Computed values

1. zinc-blende indium phosphide, (001) in-plane biaxial strain of +1%: PBEsol+D3(BJ) softest optical mode frequency at q = 0 (negative if unstable) 305.5 cm^-1